{"compound": "CaMgTe2", "space_group": "R-3m", "system": "-3.6% biaxial strain in the (0001) plane, other dimensions held", "method": "DFT (r2SCAN)", "strain energy per atom [meV atom⁻¹]": 27.57, "avg. in-plane stress (+ = tension) [GPa]": -4.487}